DFT results

When the neutral tantalum vacancy in CaTaGe in P4/nmm, tetragonal (24-atom cell, from the pure elements) is calculated with r2SCAN, the defect formation energy is 2.76 eV.
We ran PBEsol on the neutral zirconium vacancy (site 1 of 2) in Zr3WN6 in Cmc21, orthorhombic (40-atom cell, from the pure elements) and found that its defect formation energy is 12.36 eV.
When neutral interstitial carbon in Mg2YSnN in P4/mmm, tetragonal (30-atom cell, from the pure elements) is calculated with TM (remark: doubtful: it includes the strain energy of another functional's geometry), the defect formation energy is 2.35 eV.
We ran r2SCAN on neutral antisite tin on the gold sublattice (site 2 of 3) in Y6Au5Sn in Cmmm, orthorhombic (36-atom cell, from the pure elements) (remark: doubtful) and found that its defect formation energy is 0.54 eV.
When a neutral N vacancy (site 3 of 4) in HfZr2N2O3 in Cm (32-atom cell, from the pure elements) is calculated with MS2 (remark: doubtful: it includes the strain energy of another functional's geometry), the defect formation energy is 4.39 eV.
When the neutral antimony vacancy (site 2 of 2) in GeSb2Se4 in R3m, rhombohedral (28-atom cell, from the pure elements) is calculated with rev-vdW-DF2, the defect formation energy is 1.06 eV.
When a neutral Zn-on-Mg antisite in MgZn4 in C2/m (30-atom cell, Zn-rich) is calculated with PET-OMAD-S (machine-learned potential), the defect formation energy is 0.09 eV.
When the neutral titanium vacancy (site 1 of 2) in Ti2PdSi2 in C2/m, monoclinic (30-atom cell, from the pure elements) is calculated with PET-OMAD-S (machine-learned potential), the defect formation energy is 2.72 eV.